DFT results

- product complex in the TaBr₄ + SiH₃Br abstraction channel of the gas-phase TaBr₅ + SiH₃ reaction, calculated as a doublet: ωB97X-D3(BJ) Ta-Br internuclear distance for the bond broken in going from reactants to products 2.82 Å, Ta–Br Mayer BO (bond cleaved in the reaction) 0.35, Si-Br bond distance (bond that forms during the reaction) 2.26 Å, Mayer bond order of the Si–Br bond formed in the reaction 0.98
- the reactant complex of the gas-phase protolysis TaBr5 + HCOOH → Ta(HCOO)Br4 + HBr, singlet: ωB97X-D3(BJ) Ta-Br internuclear distance for the bond broken in going from reactants to products 2.56 Å, Ta–Br Mayer BO (bond cleaved in the reaction) 0.90, H-O internuclear distance for the bond broken in going from reactants to products 0.99 Å, H–O Mayer BO (bond cleaved in the reaction) 0.87, Ta-O bond distance (bond that forms during the reaction) 2.22 Å, Mayer bond order of the Ta–O bond formed in the reaction 0.40
- the reactant complex of the gas-phase protolysis TaBr5 + CH3OH → Ta(CH3O)Br4 + HBr, singlet: ωB97X-D3(BJ) Ta-Br internuclear distance for the bond broken in going from reactants to products 2.50 Å, Ta–Br Mayer BO (bond cleaved in the reaction) 1.03, H-O internuclear distance for the bond broken in going from reactants to products 0.97 Å, H–O Mayer BO (bond cleaved in the reaction) 0.92, Ta-O bond distance (bond that forms during the reaction) 2.27 Å, Mayer bond order of the Ta–O bond formed in the reaction 0.38
- ligand-exchange pathway from TaBr₅ + Al(CH₃)₃ to Ta(CH₃)Br₄ + Al(CH₃)₂Br in the gas phase: ωB97X-D3(BJ) Ta–Br interatomic distance for the bond that reacts in the first reactant 2.46 Å, BO_Mayer(Ta–Br) of the reacting bond in reactant 1 1.15, q_Hirshfeld(Ta) in the first reactant 0.48 e, separation between the Al and C atoms of the second reactant's reacting bond 1.96 Å, BO_Mayer(Al–C) of the reacting bond in reactant 2 1.05, Hirshfeld atomic charge q(Al) in the second reactant 0.59 e
- the reactant complex of the gas-phase ligand exchange TaBr5 + AlI3 → TaBr4I + AlBrI2, singlet: ωB97X-D3(BJ) Ta-Br internuclear distance for the bond broken in going from reactants to products 2.61 Å, Ta–Br Mayer BO (bond cleaved in the reaction) 0.70, Al-I internuclear distance for the bond broken in going from reactants to products 2.47 Å, Al–I Mayer BO (bond cleaved in the reaction) 1.12, Ta-I bond distance (bond that forms during the reaction) 4.41 Å, Mayer bond order of the Ta–I bond formed in the reaction 0.05
- the gas-phase abstraction TaBr5 + H → TaBr4 + HBr: ωB97X-D3(BJ) Ta–Br interatomic distance for the bond that reacts in the first reactant 2.46 Å, BO_Mayer(Ta–Br) of the reacting bond in reactant 1 1.15, q_Hirshfeld(Ta) in the first reactant 0.48 e